Q: What does HSE06 give for lutetium indium nitride (Lu3InN2) in P63/mmc?
A: The calculated band gap is 0.00 eV.

Task: estimate the r²SCAN result for GaCrTeO6 in P42nm.
Answer: largest atomic moment 2.39 μB, magnetisation 0.00 T and lead of parallel spins over the best other order -2 meV per magnetic atom

Q: What does r²SCAN give for Hf2AlSi2 in Immm?
A: The volume is 16.6 Å³ per atom.

Task: estimate the r²SCAN result for Zr2O(AsO4)2 in C2/m.
Answer: bulk modulus 76 GPa

Q: What does r²SCAN give for copper indium aluminum sulfide (CuInAl4S8) in F-43m?
A: The bulk modulus is 92 GPa.

Q: What does r²SCAN give for Y3Cu2Ga7 intermetallic in Cmmm?
A: The width of the hyperbolic range of photon energy is 0.00 eV, the chroma C* is 3, the lightness L* is 79, the redness a* is 3, the yellowness b* is 2 and the least plasma energy over polarisations is 2.65 eV.

Q: What does r²SCAN give for Y3GeSe2 in Immm?
A: The phonon-limited resistivity at 300 K along the best direction in r2SCAN, with any correction for spin-orbit coupling is 17.91 μΩ cm.

Task: estimate the r2SCAN+U result for CsCuO2 in Cmcm.
Answer: magnetic moment 0.00 μB per atom